Compound; Symmetry; Case; Method; Work function Φ [eV]
LuZn₂(101) surface; Imma; top layer 2 Zn, then Lu; DFT-r2SCAN; 4.6
La₂Mo₂O₇(100) surface; Pnnm; top layer La, then O; DFT-r2SCAN; 3.5
Cr₂GeS₄(110) surface; Fd-3m; top layer a half layer of S, then Cr; DFT-r2SCAN; 4.5
Sr₂Nb₅O₉(001) surface; P4/mmm; top layer a half layer of Sr, then 2 O; DFT-r2SCAN; 2.9